Formula & Symmetry & Case & Method & Remark & Result \\
\hline
Si2CGe & P-4m2 & - & WC & - & DOS within ~0.4 eV of EF 0.135 states/eV per atom \\
NaSn5 & P-421m & W_Na, 1/4 substitution & PBEsol & - & DOS within ~0.4 eV of EF 0.409 states/eV per atom \\
BeCu3O4 & P3m1 & N_O (site 1 of 4), dopant: N, 25% & PBE+U & - & DOS within ~0.4 eV of EF 0.554 states/eV per atom \\
Ti7WC4 & R3m & - & SCAN & - & DOS within ~0.4 eV of EF 0.589 states/eV per atom \\
Si7Ge & R3 & - & PBE & - & DOS within ~0.4 eV of EF 0.125 states/eV per atom; mixing energy relative to Si and Ge in the Ia-3 structure 10.69 meV per atom \\
HfTaCr4N6 & P3m1 & Ru_Cr (site 2 of 4), dopant: Ru, 25% & PBE & not the ground state; doubtful & DOS within ~0.4 eV of EF 0.584 states/eV per atom; M_tot per cell 6.1 Bohr magnetons \\
fluorite-type CoSi2 & Fm-3m & V_Si^0, supercell of 24 atoms & PBEsol & - & DOS within ~0.4 eV of EF 0.457 states/eV per atom \\
HgSiCSe & - & Se_Si^0 in a sheet, biaxial strain ε∥ = +1.5%, cell size 36 atoms & PBE & - & DOS within ~0.4 eV of EF 0.243 states/eV per atom \\
Ru9Rh & P-6m2 & Pd_Ru (site 4 of 5), dopant: Pd, 11.1% & PBEsol & - & DOS within ~0.4 eV of EF 0.918 states/eV per atom \\
Mn2Fe3Pt3Ni4 & Pm & - & PBEsol & - & DOS within ~0.4 eV of EF 1.198 states/eV per atom; spin polarization near the Fermi level -5.52 %; max. atomic spin moment ms 3.115 Bohr magnetons; mixing energy relative to Fe5Pt3Ni4 and Mn5Pt3Ni4 in the Pm structure -7.004 meV per atom \\
Si4Ge3C & P-43m & V_C^0, supercell of 64 atoms & optB88-vdW & - & DOS within ~0.4 eV of EF 0.192 states/eV per atom \\
NbWTe4 & P-6m2 & I_Te (next to 3 W), dopant: I, 25% & r2SCAN & - & DOS within ~0.4 eV of EF 0.805 states/eV per atom \\
D019 Mg3Sn & - & Mg_i^0, supercell of 24 atoms & LDA & - & DOS within ~0.4 eV of EF 0.367 states/eV per atom \\
permingeatite (Cu3SbSe4) & - & Zn_Cu (site 1 of 2), 1/12 substitution & PBEsol & - & DOS within ~0.4 eV of EF 0.381 states/eV per atom \\
NbWC2 & P-6m2 & V_W^0, supercell of 32 atoms & r2SCAN & - & DOS within ~0.4 eV of EF 0.276 states/eV per atom \\
HgGeN2 & P3m1 & Li_Hg, dopant: Li, 11.1% & PBEsol & doubtful & DOS within ~0.4 eV of EF 0.190 states/eV per atom \\